Simulation summary

crystal & space group & case & theory & remark & result \\
\hline
ZnGa4Al5 & P2/m & (110) surface, 4.1 Å film & r2SCAN & - & electron work function 4.22 eV \\
Ca2AlF8 & - & slab cut parallel to the (100) plane, about 13 Å thick, orientation given in the ordered crystal's axes, with magnesium in place of the outermost calcium & HISS & - & electron work function 10.59 eV \\
monoclinic Li4Zn2SiGeS8 & C2 & - & HSE06 & - & median of the optical transition energies 7.777 eV \\
monoclinic Sn5Ge4Si3 & Cm & neutral silicon antisite on the tin site (next to 1 Ge, 1 Si and 2 Sn), 36-atom host supercell, chemical potentials taken from the elemental phases & LDA & doubtful: it includes the strain energy of another functional's geometry & E_f -0.16 eV \\
rhombohedral V3Ru2Fe2 & R-3m & (0001) surface plane, 11.8 Å thick & r2SCAN+rVV10 & doubtful & surface energy σ 3.04 J/m^2 \\
ZnSe & R3m & - & r2SCAN & - & a 4.003 Å; c-axis lattice parameter 39.34 Å \\
tetragonal BaWO4 & - & - & HSE06 & - & calculated widest DOS gap near the Fermi level EF 6.337 eV; calculated E_gap (HOMO-LUMO) 6.337 eV \\
BaSrPBr & R3m & - & LDA & - & calculated VBM–CBM gap 1.36 eV \\
monoclinic Rb2O4ICl & C2/m & - & HSE06 & - & density ρ 3.747 g cm⁻³; mean nearest-neighbour (NN) spacing 2.022 Å; a 17.32 Å; lattice constant b 6.551 Å; c-axis lattice parameter 6.698 Å; conventional unit cell angle β 112.1 degrees \\
tetragonal HfFePdAl & I-4m2 & - & r2SCAN & - & electronic DOS in a window of about ±0.4 eV centered on the Fermi energy 0.583 states/eV per atom; largest atomic spin magnetic moment 1.918 μB \\
tetragonal K2CdSnS4 & I-42m & (001) surface plane, 6.7 Å thick & HSE06 & - & calculated direct band gap 1.593 eV \\
monoclinic AlNbO4 & P2/c & (001) surface plane, 9.7 Å thick & r2SCAN & - & ionisation energy 7.05 eV \\